Computed values

Q: What does r2SCAN meta-GGA give for the (100) surface of BaAl2Sn2 [I4/mmm] (7.0 Å film) (remark: doubtful)?
A: The density of states within about 0.2 eV of the Fermi level is 0.407 states/eV per atom.

Task: estimate the DFT (PBEsol) result for the (0001) face of tantalum telluride (Ta₃Te₄) [P6₃/m] (8.9 Å thick).
Answer: density of states within about 0.2 eV of the Fermi level 0.707 states/eV per atom

Task: estimate the r2SCAN meta-GGA result for kotulskite (PdTe).
Answer: density of states within about 0.2 eV of the Fermi level 0.473 states/eV per atom and mean Fermi velocity 5.960 10⁵ m/s

Task: estimate the DFT (PBEsol) result for the (0 0 1) face of Sr-Ir-In-Ga compound SrIrIn₂Ga₂ [Pmma] (21.8 Å thick).
Answer: density of states within about 0.2 eV of the Fermi level 0.388 states/eV per atom